Computed values

compound & symmetry & system & theory & remark & result \\
\hline
TaZnGa2 & P4/mmm & - & DFT-LDA & - & mean density of states in a window of roughly ±0.2 eV centred on EF 0.507 states/eV per atom \\
Ag₂Sb₂SeS₅ & Cm, no. 8 & at 3 gigapascals & OFR2 & doubtful: the average over energy may be far from the value at the Fermi level itself, and can even change the other way & mean density of states in a window of roughly ±0.2 eV centred on EF 0.503 states/eV per atom \\
gamma′-Pt₃Al & - & ε_biax = -0.8% in the (110) plane & vdW-DF3-opt2 & - & mean density of states in a window of roughly ±0.2 eV centred on EF 0.678 states/eV per atom; avg. Fermi velocity vF 3.902 10⁵ m/s; E_strain 2.533 meV per atom; half-trace of the in-plane stress tensor (compression negative) -3.229 GPa \\
Ag9Cu & P4/m & - & TPSS & - & mean density of states in a window of roughly ±0.2 eV centred on EF 0.268 states/eV per atom \\
Ta₃NbW₂Ag₂ & Pmm2, no. 25 & at 3 gigapascals & r2SCAN+SOC & - & mean density of states in a window of roughly ±0.2 eV centred on EF 0.779 states/eV per atom \\
TaRh₃ & P6₃/mmc, no. 194 & keeping the TaCo₃ lattice & DFT-LDA & - & mean density of states in a window of roughly ±0.2 eV centred on EF 0.457 states/eV per atom \\
MoCoGe & P6₃/mmc, no. 194 & at 6 gigapascals & vdW-DF-C09 & - & mean density of states in a window of roughly ±0.2 eV centred on EF 1.097 states/eV per atom \\
SnTe2 & R-3m & - & rev-vdW-DF2 & doubtful: it relaxed to a cell whose proportions differ from the given one's by over 8% & mean density of states in a window of roughly ±0.2 eV centred on EF 0.610 states/eV per atom \\
La₂OsRhSi₄ & Amm2, no. 38 & - & r²SCAN & - & mean density of states in a window of roughly ±0.2 eV centred on EF 0.404 states/eV per atom \\
Nb₃Ag₂ & P6₃/mmc, no. 194 & - & HSE & - & mean density of states in a window of roughly ±0.2 eV centred on EF 0.549 states/eV per atom \\
inverse Heusler Ti₂FeGa & - & +2.4% [111] uniaxial strain & GGA-PBEsol & - & mean density of states in a window of roughly ±0.2 eV centred on EF 1.633 states/eV per atom; avg. Fermi velocity vF 1.487 10⁵ m/s; E_strain 3.087 meV per atom; longitudinal stress in uniaxial tension (+) or compression (−) 3.130 GPa \\
Mo₃Rh & Pm3̄n, no. 223 & ε_biax = +1.5% in the (110) plane & GGA-PBEsol & - & mean density of states in a window of roughly ±0.2 eV centred on EF 1.303 states/eV per atom; E_strain 8.437 meV per atom; half-trace of the in-plane stress tensor (compression negative) 5.999 GPa \\
Ca₃HgO & Pm3̄m, no. 221 & keeping the Ca₃ZnO lattice & GGA-PBEsol & - & mean density of states in a window of roughly ±0.2 eV centred on EF 0.643 states/eV per atom; elastic tensor component C44 44.66 GPa \\
BaCu₂InSe₃S & Cm, no. 8 & - & TASK & - & mean density of states in a window of roughly ±0.2 eV centred on EF 0.392 states/eV per atom \\
UCoGe & P6₃/mmc, no. 194 & - & HSE & - & mean density of states in a window of roughly ±0.2 eV centred on EF 0.304 states/eV per atom; spin polarization P close to the Fermi level 47.29 %; largest local magnetic moment (spin contribution) 1.400 μ_B \\
CoIrNiAl & Pmmm, no. 47 & - & r²SCAN & - & mean density of states in a window of roughly ±0.2 eV centred on EF 0.637 states/eV per atom; avg. Fermi velocity vF 3.787 10⁵ m/s; spin polarization P close to the Fermi level -37.78 %; largest local magnetic moment (spin contribution) 1.934 μ_B \\
Nb₂NiPt & P2/m, no. 10 & under biaxial strain of +1.5% in the (001) plane, other dimensions fixed & SCAN+rVV10 & - & mean density of states in a window of roughly ±0.2 eV centred on EF 0.976 states/eV per atom \\
Ru₇Rh₂Ni & P3m1, no. 156 & ε_biax = -3% in the (0001) plane & optB86b-vdW & - & mean density of states in a window of roughly ±0.2 eV centred on EF 0.980 states/eV per atom \\
Sc₅Pt₄Hg & P4/mmm, no. 123 & - & r²SCAN & - & mean density of states in a window of roughly ±0.2 eV centred on EF 0.553 states/eV per atom \\
LaIr2 & Fd-3m & - & r²SCAN & - & mean density of states in a window of roughly ±0.2 eV centred on EF 0.498 states/eV per atom; G_VRH 68.32 GPa; VRH Young's modulus 182.8 GPa; elastic tensor component C11 258.7 GPa; elastic tensor component C12 152.9 GPa; elastic tensor component C44 81.05 GPa \\
BaScAl₂O₆ & R3̄, no. 148 & - & SCAN & - & mean density of states in a window of roughly ±0.2 eV centred on EF 0.925 states/eV per atom \\
La₆GeBi₂ & Amm2, no. 38 & - & LDA (VWN) & - & mean density of states in a window of roughly ±0.2 eV centred on EF 1.151 states/eV per atom \\
Sn₃Te₄ & C2/m, no. 12 & - & r²SCAN & doubtful & mean density of states in a window of roughly ±0.2 eV centred on EF 0.481 states/eV per atom \\
PtZn & Pmmn, no. 59 & - & vdW-DF-cx & - & mean density of states in a window of roughly ±0.2 eV centred on EF 0.322 states/eV per atom; avg. Fermi velocity vF 8.007 10⁵ m/s \\